Crystal  System  Functional  Remark  Result
amorphous Ga-Zn-O with Ga:Zn = 2:1  O atom (bonded to 2 Ga and 1 Zn at 1.85 to 1.94 Å), quenched structure 1, no defects  r2SCAN  such values missed their lab check; a learned potential made the glass  ¹⁷O C_Q 5.71 MHz; EFG asymmetry parameter η 0.75
amorphous In-Zn-O with In:Zn = 1:1  O atom (neighbours Zn at 2.02 Å (which has 4 O), In at 2.18 Å (6 O), In at 2.19 Å (5 O), In at 2.23 Å (6 O); 2.67 Å from the defect) at interstitial H (charge -1; as H on metal; nearest metals Zn at 1.7 Å, Zn at 1.8 Å, In at 2.2 Å, Zn at 3.3 Å and Zn at 3.3 Å)  r2SCAN  such values missed their lab check; a learned potential made the glass; usually not the lowest form at this charge; includes a lasting rearrangement of the glass  ¹⁷O C_Q 1.84 MHz; EFG asymmetry parameter η 0.65
amorphous In-Ga-O with In:Ga = 2:1  O atom (bonded to 3 In; 2.93 Å from the defect) at an O vacancy (charge +2; the missing O was bonded to 2 In and 1 Ga; nearest metals Ga at 1.8 Å, In at 2.5 Å, In at 2.6 Å, In at 2.9 Å and In at 3.4 Å)  LAK on r2SCAN geometries  such values missed their lab check; a learned potential made the glass; includes a lasting rearrangement of the glass  ¹⁷O C_Q -3.93 MHz
amorphous In-Zn-O with In:Zn = 2:1  O atom (bonded to 3 In and 2 Zn; 3.85 Å from the defect) at interstitial H (charge +1; as a hydroxyl; nearest metals Zn at 2.3 Å, In at 2.6 Å, In at 2.7 Å, In at 2.8 Å and In at 2.8 Å)  LAK on r2SCAN geometries  such values missed their lab check; a learned potential made the glass  ¹⁷O C_Q 1.97 MHz
InGaZnO₄ (amorphous)  O atom (bonded to 2 In and 1 Ga at 1.82 to 2.15 Å), quenched structure 4, no defects  r2SCAN  such values missed their lab check; a learned potential made the glass  ¹⁷O C_Q 5.00 MHz; EFG asymmetry parameter η 0.10
amorphous In-Ga-Zn oxide (In:Ga:Zn = 5:1:3)  O atom (bonded to 2 Ga and 1 Zn; 3.89 Å from the defect) at interstitial H (charge -1; as H on metal; nearest metals In at 2.0 Å, In at 2.1 Å, In at 2.3 Å, Zn at 2.8 Å and Ga at 3.4 Å)  r2SCAN  such values missed their lab check; a learned potential made the glass; usually not the lowest form at this charge  ¹⁷O C_Q 4.11 MHz; EFG asymmetry parameter η 0.55
amorphous mixed oxide of indium, gallium and zinc in the atomic proportions 4:2:3  O atom (bonded to 1 In, 1 Ga and 2 Zn at 1.90 to 2.14 Å), quenched structure 3, no defects  r2SCAN with semicore states  such values missed their lab check; a learned potential made the glass  ¹⁷O C_Q 1.45 MHz
amorphous mixed oxide of indium, gallium and zinc in the atomic proportions 1:1:4  O atom (bonded to 1 In, 1 Ga and 2 Zn; 2.92 Å from the defect) at an O vacancy holding one H (charge +1; as H on metal; the missing O was bonded to 1 Ga and 2 Zn; nearest metals Ga at 1.7 Å, Zn at 1.9 Å, Zn at 2.9 Å, Ga at 3.4 Å and Zn at 3.4 Å)  HSE06 on r2SCAN geometries  such values missed their lab check; a learned potential made the glass  ¹⁷O C_Q 3.73 MHz
amorphous mixed oxide of indium, gallium and zinc in the atomic proportions 1:1:2  O atom (bonded to 1 In, 1 Ga and 1 Zn; 3.01 Å from the defect) at an O vacancy (charge 0; the missing O was bonded to 2 In and 2 Zn; nearest metals Zn at 1.7 Å, In at 2.2 Å, In at 2.6 Å, Zn at 3.0 Å and Ga at 3.1 Å)  r2SCAN  such values missed their lab check; a learned potential made the glass  ¹⁷O C_Q 7.00 MHz; EFG asymmetry parameter η 0.41
amorphous mixed oxide of indium, gallium and zinc in the atomic proportions 2:1:1  O atom (bonded to 1 In, 1 Ga and 1 Zn; 2.99 Å from the defect) at an O vacancy (charge +2; the missing O was bonded to 1 In, 1 Ga and 2 Zn; nearest metals Zn at 1.9 Å, In at 2.4 Å, Zn at 2.8 Å, Ga at 2.8 Å and Ga at 3.6 Å)  r2SCAN  such values missed their lab check; a learned potential made the glass; includes a lasting rearrangement of the glass  ¹⁷O C_Q 5.49 MHz; EFG asymmetry parameter η 0.14
amorphous mixed oxide of indium, gallium and zinc in the atomic proportions 1:3:2  O atom (bonded to 4 Zn; 3.91 Å from the defect) at interstitial H (charge +1; as a hydroxyl; nearest metals Ga at 2.4 Å, Zn at 2.5 Å, Ga at 2.9 Å, In at 3.0 Å and In at 3.0 Å)  r2SCAN  such values missed their lab check; a learned potential made the glass  ¹⁷O C_Q -1.47 MHz; EFG asymmetry parameter η 0.71
amorphous In-Ga-O with In:Ga = 1:1  O atom (bonded to 1 In and 2 Ga; 3.74 Å from the defect) at interstitial H (charge -1; as a hydroxyl; nearest metals Ga at 2.5 Å, Ga at 2.5 Å, Ga at 2.5 Å, In at 2.5 Å and Ga at 3.1 Å)  HSE06 on r2SCAN geometries  such values missed their lab check; a learned potential made the glass; metals trap two of the electrons, and in HSE06 such forms are almost never as stable as charge +1; includes a lasting rearrangement of the glass  ¹⁷O C_Q 6.22 MHz
amorphous In-Ga-Zn oxide (In:Ga:Zn = 1:3:6)  O atom (bonded to 1 In, 1 Ga and 1 Zn at 1.80 to 2.06 Å), defect-free, quenched sample 3  HSE06 on r2SCAN geometries  such values missed their lab check; a learned potential made the glass  ¹⁷O C_Q 4.65 MHz
amorphous mixed oxide of indium, gallium and zinc in the atomic proportions 1:4:1  O atom (bonded to 1 In and 2 Ga; to 1 In and 3 Ga without the defect; 3.30 Å from the defect) at interstitial H (charge +1; as a hydroxyl; nearest metals Ga at 2.5 Å, Ga at 2.5 Å, Ga at 2.7 Å, Ga at 2.7 Å and Ga at 2.8 Å)  LAK on r2SCAN geometries  such values missed their lab check; a learned potential made the glass  ¹⁷O C_Q 3.55 MHz
amorphous In-Zn oxide (In:Zn = 1:3)  O atom (bonded to 1 In and 3 Zn; 2.13 Å from the defect) at interstitial H (charge -1; as a hydroxyl; nearest metals Zn at 2.4 Å, In at 2.5 Å, Zn at 2.6 Å, In at 2.6 Å and Zn at 2.8 Å)  LAK on r2SCAN geometries  such values missed their lab check; a learned potential made the glass; metals trap two of the electrons, and in HSE06 such forms are almost never as stable as charge +1; includes a lasting rearrangement of the glass  ¹⁷O C_Q -1.94 MHz